| formula | symmetry | case | functional | remark | interaction energy of the pair (negative for attraction) [eV] |
|---|---|---|---|---|---|
| Al$_{11}$As$_4$MgN$_8$ | Cm, monoclinic | close pair | OFR2 | doubtful: it includes the strain energy of another functional's geometry | 0.771 |